1. oxygen on a monolayer of Pd on Ru(0001) at +0.8% strain: PET-MAD (a learned potential) O adsorption energy at 1/4 ML -1.80 eV, O adsorption energy from 1/4 to 1/2 ML -1.12 eV, O adsorption energy from 1/2 to 1 ML 0.128 eV, upright O vibration at 1/4 ML 457 cm⁻¹
2. O-covered Be(0001) under a strain of -5%: PET-MAD (a learned potential) O adsorption energy at 1/4 ML -4.19 eV, O adsorption energy from 1/4 to 1/2 ML -3.51 eV, O adsorption energy from 1/2 to 1 ML -0.527 eV, upright O vibration at 1/4 ML 554 cm⁻¹
3. O adsorbed on monolayer Al on Rh(111) under +0.7% strain: RPA (GPAW) O adsorption energy at 1/4 ML -4.56 eV
4. O-covered V(110) under a strain of -4.9%: PET-MAD (a learned potential, free layers: 1, layers: 3) O adsorption energy at 1/4 ML -6.42 eV, O adsorption energy from 1/4 to 1/2 ML -5.28 eV, O adsorption energy from 1/2 to 1 ML -4.02 eV, upright O vibration at 1/4 ML 554 cm⁻¹
5. oxygen on a monolayer of Ir on Pt on Ir(111) at -2.6% strain: r2SCAN (our DFT code, free layers: 2, layers: 4) O adsorption energy at 1/4 ML -2.01 eV, O adsorption energy from 1/4 to 1/2 ML -1.35 eV, O adsorption energy from 1/2 to 1 ML -0.147 eV, change in work function at 1/4 ML 0.18 eV, upright O vibration at 1/4 ML 562 cm⁻¹
6. O-covered Nb(110) under a strain of +5%: BEEF-vdW (Quantum ESPRESSO, free layers: 2, layers: 4) O adsorption energy at 1/4 ML -4.87 eV, change in work function at 1/4 ML -0.07 eV
7. O adsorbed on monolayer Ti on Ir/W(110) under +4% strain: HSE06 (our DFT code) O adsorption energy at 1/4 ML -5.99 eV, change in work function at 1/4 ML -0.15 eV
8. O-covered W(110) under a strain of +1%: PET-MAD (a learned potential) O adsorption energy at 1/4 ML -4.85 eV, O adsorption energy from 1/4 to 1/2 ML -5.01 eV, O adsorption energy from 1/2 to 1 ML -4.40 eV, upright O vibration at 1/4 ML 494 cm⁻¹
9. O* on the Rh(111)-supported Ru monolayer: PET-MAD (a learned potential) O adsorption energy at 1/4 ML -3.88 eV, O adsorption energy from 1/4 to 1/2 ML -3.46 eV, O adsorption energy from 1/2 to 1 ML -2.52 eV, upright O vibration at 1/4 ML 528 cm⁻¹
10. O adsorbed on monolayer Ni on Cu(111) under -3% strain: PET-MAD (a learned potential) O adsorption energy at 1/4 ML -3.71 eV, O adsorption energy from 1/4 to 1/2 ML -2.58 eV, O adsorption energy from 1/2 to 1 ML -0.817 eV, upright O vibration at 1/4 ML 550 cm⁻¹
11. atomic oxygen on the Al(111) surface: r2SCAN (our DFT code) O adsorption energy at 1/4 ML -4.45 eV, O adsorption energy from 1/4 to 1/2 ML -4.95 eV, change in work function at 1/4 ML 0.26 eV, upright O vibration at 1/4 ML 406 cm⁻¹
12. chemisorbed oxygen on Ru/Os(0001) capped with one monolayer of Os (-1.3% strain): r2SCAN (VASP, four layers) O adsorption energy at 1/4 ML -2.64 eV, O adsorption energy from 1/4 to 1/2 ML -2.19 eV, O adsorption energy from 1/2 to 1 ML -1.49 eV, change in work function at 1/4 ML -0.02 eV
13. atomic oxygen on the Ni(111) surface: r2SCAN (our DFT code) O adsorption energy at 1/4 ML -2.42 eV, O adsorption energy from 1/4 to 1/2 ML -1.70 eV, O adsorption energy from 1/2 to 1 ML 0.0172 eV, change in work function at 1/4 ML 0.89 eV, upright O vibration at 1/4 ML 514 cm⁻¹
14. chemisorbed oxygen on Fe/Mo(110) capped with one monolayer of Mo (-4.5% strain): PET-MAD (a learned potential) O adsorption energy at 1/4 ML -5.75 eV, O adsorption energy from 1/4 to 1/2 ML -4.59 eV, O adsorption energy from 1/2 to 1 ML -4.02 eV, upright O vibration at 1/4 ML 536 cm⁻¹
15. atomic oxygen on the Re(0001) surface: PET-MAD (a learned potential) O adsorption energy at 1/4 ML -4.89 eV, O adsorption energy from 1/4 to 1/2 ML -4.75 eV, O adsorption energy from 1/2 to 1 ML -3.85 eV, upright O vibration at 1/4 ML 535 cm⁻¹
16. O-covered Os(0001) under a strain of +5%: r2SCAN (our DFT code, four layers) O adsorption energy at 1/4 ML -3.10 eV, O adsorption energy from 1/4 to 1/2 ML -2.45 eV, change in work function at 1/4 ML -0.04 eV, upright O vibration at 1/4 ML 453 cm⁻¹
17. oxygen on a monolayer of Os on Ag on Au(111): PET-MAD (a learned potential) O adsorption energy at 1/4 ML -5.70 eV, O adsorption energy from 1/4 to 1/2 ML -3.85 eV, O adsorption energy from 1/2 to 1 ML -3.05 eV, upright O vibration at 1/4 ML 306 cm⁻¹
18. chemisorbed oxygen on Rh/Ir(111) capped with one monolayer of Ir (-4.5% strain): r2SCAN (VASP, free layers: 2, k points: 12, layers: 4, spin orbit: False) O adsorption energy at 1/4 ML -1.43 eV, O adsorption energy from 1/4 to 1/2 ML -1.07 eV, change in work function at 1/4 ML 0.28 eV, upright O vibration at 1/4 ML 562 cm⁻¹
19. O adsorbed on monolayer Pd on Pt(111) under -2% strain: the mean of r2SCAN and BEEF-vdW O adsorption energy at 1/4 ML -1.13 eV, change in work function at 1/4 ML 0.58 eV, energy of swapping the top two layers under oxygen 0.038 eV/atom
20. O-covered Hf(0001) under a strain of -2.5%: the mean of r2SCAN and BEEF-vdW O adsorption energy at 1/4 ML -6.14 eV, O adsorption energy from 1/4 to 1/2 ML -5.91 eV, O adsorption energy from 1/2 to 1 ML -5.15 eV, upright O vibration at 1/4 ML 444 cm⁻¹, energy of swapping the top two layers under oxygen 0.00 eV/atom
21. O adsorbed on monolayer Tc on Mo(110) under -3% strain: PET-MAD (a learned potential) O adsorption energy at 1/4 ML -4.01 eV, O adsorption energy from 1/4 to 1/2 ML -4.14 eV, O adsorption energy from 1/2 to 1 ML -3.51 eV, upright O vibration at 1/4 ML 499 cm⁻¹